First-principles data

MACE-MPA-0 (machine-learned potential) gives ZrSc2MgO (P4/mmm) a heat of formation of -1.2 eV/atom.

DFT-r2SCAN gives AlNb2TaB8 (P6/mmm) an a of 3.055 Å, a cell parameter along the c axis of 13.44 Å, a mass per unit volume of 7.338 g/cc and a nearest-neighbor distance averaged over all atoms of 1.977 Å.

PET-MAD-S 1.6 (machine-learned potential) predicts that Cd2Mg2TeS3 (Pm) has a G_H of 11.94 GPa, a Young's modulus E in the Hill approximation of 31.58 GPa, a highest phonon frequency at q = 0 for the cell used in the calculation of 364.3 cm^-1, a ΔH_mix relative to MgCdTe2 (Pm) and MgCdS2 (Pm) of -9.234 meV atom⁻¹, a Poisson's ratio (Voigt–Reuss–Hill average) of 0.322 and a longitudinal acoustic velocity (polycrystalline average) of 3.486 km s⁻¹.

optB86b-vdW gives Sc4HfTiIn6 (I4/mmm) an electronic density of states near the Fermi level (within about 0.4 eV) of 0.908 states/eV per atom and a maximum local spin moment of 0.000 Bohr magnetons.

WC gives Hf2NbCN2 (Imm2) an electronic density of states near the Fermi level (within about 0.2 eV) of 0.316 states/eV per atom.

rVV10 gives InCl2Br (C2/m) (+3% shear, axes [010] and [001]) a calculated energy gap of 2.5 eV.

DFT-PBEsol gives BiCu3Se4 (C2/m) (remark: without LO-TO splitting) a highest Γ-point phonon frequency of 249 cm^-1.

DFT-PBEsol gives RbLiGeF6 (P312) (remark: doubtful) an orientationally averaged effective hole mass (harmonic average) of 8.249 m_e.

r2SCAN+D4 gives AgCs2As (Cmcm) (+1.5% isotropic strain within the (001) plane) a lowest zone-centre optic mode frequency (negative when imaginary) of 37.52 cm^-1, a mean electronic dielectric constant ε_∞ of 6.224 and a mean long-wavelength refractive index of 2.495.

DFT-r2SCAN predicts that CoAgB (P4/nmm) (in the MgCoB lattice) has an electronic density of states near the Fermi level (within about 0.2 eV) of 0.435 states/eV per atom, a Drude ħω_p (rms average over x, y and z) of 4.889 eV, an ab-plane unscreened plasma frequency of 4.948 eV, a Drude plasma energy ħω_p along the c axis of 4.768 eV, a direction-averaged ρλ of 10.73 10⁻¹⁶ Ω m² and a product of resistivity and electron mean free path in the ab plane of 10.66 10⁻¹⁶ Ω m².

PET-OMat-S (machine-learned potential) predicts that RuCeAsO (P4/nmm) has a cell volume per atom of 17 Å^3/atom.

r2SCAN+rVV10 gives MgBeZn2O4 (I-42m) an orientationally averaged effective hole mass (harmonic average) of 0.923 m_e.